First-principles data

Pb2HfTiO6 (Amm2) was studied in SevenNet-l3i5 (machine-learned potential), where its volume equals 14.0 Å³ per atom. Within RPBE, MnFe3 (C2/m) (+1.5% uniaxial strain along [001]) is found to have a net magnetic moment of 0.00 μB per atom.